Calculated properties

At the GGA-PBEsol level, Heusler NiRh2Sn shows a density of states within about 0.4 eV of the Fermi energy of 1.232 states/eV per atom and a maximum local spin moment of 0.599 μB.